{"formula": "Ru(0001) with one fcc-bound H atom per top-layer Ru atom", "case": "N atom (in C12H31MoN4, which has no bond to the surface; bonded to 2 C and Mo) of reacted Mo(NtBu)2(NMe2)2 (turned into C12H31MoN4 (with H from the slab, with no bond to the surface)), coverage 0.63 per nm²", "xc": "r²SCAN ΔSCF on r²SCAN+rVV10 geometries", "remark": "not checked against measurements; other products may be lower; a charge-transfer final state, so the main line may lie higher", "core-level N 1s binding-energy shift (relative to N bonded to 2 C and Mo in gaseous Mo(NtBu)2(NMe2)2, after adding the adsorbate-free surface's work function) [eV]": 0.73, "final-state (screening) part of the N 1s shift (relative to N bonded to 2 C and Mo in gaseous Mo(NtBu)2(NMe2)2, after adding the adsorbate-free surface's work function) [eV]": -1.84}
{"formula": "hydrolysis of the Si–N bond in the SiCN cluster model SiF3-NHSi(CH3)3 by H2O in aqueous solution", "case": "3 further explicit waters, in pure water, associative path", "xc": "PBE0-D3(BJ)/SMD//B3LYP-D4", "remark": "this method missed its lab check; in ωB97M-V/SMD it lies below a neighboring minimum, so is no barrier from that side", "Gibbs free energy of the second transition state (H transfer) relative to the separated reactants at 25 °C [kJ mol⁻¹]": 22.8, "relative Gibbs energy of the third transition state (hydrogen transfer, 25 °C, separated reactants = 0) [kJ mol⁻¹]": 15.6}
{"formula": "H_i in a-InGaZnO4 (quench rate 270 K/ps)", "case": "168-atom sample no. 6", "xc": "DD-PBE0 + transition-state theory with r²SCAN prefactors", "remark": "a learned potential made the glass; the activation energy is too high, to judge by measurements", "log10 D (cm²/s) at 100 °C, EF at the CBM, with trapping in charge state -1": -19.7}
{"formula": "Ga2Te3 monolayer in the α-In2Se3 structural family", "case": "in a form that is polar, but stacked as AbBaC, on the polar form's lattice", "xc": "DFT (LDA)", "remark": "not checked against measurements; rough, as the gap is nearly or fully closed; the gap closes away from the polar form, so it's sensitive to the k-mesh; the polar form is unstable", "ΔE relative to the polar phase [meV per 5-atom cell]": 20.67}
{"formula": "bilayer of H-MoSeTe (Se-Mo-Te from the bottom) sliding from AbA BcB to AbA CaC stacking", "case": "sites lettered from the bottom, anions in capitals", "xc": "r²SCAN+rVV10", "remark": "not checked against measurements", "magnitude of the electrostatic potential step across a lone H-MoSeTe layer on this lattice [V]": 0.788, "change in the potential step ΔV = V(vacuum above) − V(vacuum below) [mV]": 102.1, "switchable 2D polarization (half the absolute change in out-of-plane dipole moment per unit area) [pC/m]": 0.452, "interlayer binding energy (in AbA BcB stacking) [meV/Å²]": 21.97, "energy barrier to interlayer sliding away from AbA BcB stacking order [meV per unit cell]": 20.39, "sliding barrier per area (out of AbA BcB stacking) [meV/Å²]": 2.015}
{"formula": "amorphous In-Ga mixed oxide with a molar In-to-Ga ratio of 2:1", "case": "O atom (neighbours In at 2.02 Å (which has 5 O), In at 2.04 Å (5 O), In at 2.14 Å (6 O)), defect-free, quenched sample 6, 1 eV broadening, energy scale calibrated to ZnO's measured peak", "xc": "r²SCAN with a full core hole", "remark": "such values missed their lab check; a learned potential made the glass", "E_onset (O K-edge, σ = 0.25 Mb) [eV]": 531.31, "centroid energy of the O K-edge absorption spectrum between 528 and 548 eV [eV]": 538.33, "oxygen K-edge absorption peak energy (1st of 4 peaks) [eV]": 532.9, "energy of the 2nd of 4 maxima in the oxygen K-edge X-ray absorption spectrum [eV]": 536.7, "oxygen K-edge NEXAFS peak position (3rd peak out of 4) [eV]": 538.7, "energy position of peak 4 of 4 in the O K-edge X-ray absorption near-edge structure [eV]": 546.5}
{"formula": "CH3O adlayer on the Al/Cu-terminated (101) surface of θ-CuAl2", "case": "1.41 nm² cell", "xc": "optB88-vdW//rev-vdW-DF2", "remark": "not checked against measurements", "mean formation energy per adsorbate at 0.7 per nm², referenced to CH4(g), H2O(g) and H2(g) [eV]": -0.28, "mean formation energy per adsorbate at 7.1 per nm², referenced to CH4(g), H2O(g) and H2(g) [eV]": -0.31}
{"formula": "WOCl4(g) + HN(CH3)2(g) → WO(N(CH3)2)Cl3(g) + HCl(g)", "xc": "transition-state theory with Eckart tunneling on r²SCAN-D4//ωB97X-D3(BJ)", "remark": "the same calculation in ωB97M-V missed its lab check on rates", "log₁₀[k∞(100 °C)/(cm³ molec⁻¹ s⁻¹)]": -17.6, "log₁₀[k∞(200 °C)/(cm³ molec⁻¹ s⁻¹)]": -17.0, "log₁₀[k∞(300 °C)/(cm³ molec⁻¹ s⁻¹)]": -16.5, "log₁₀[k∞(400 °C)/(cm³ molec⁻¹ s⁻¹)]": -16.1}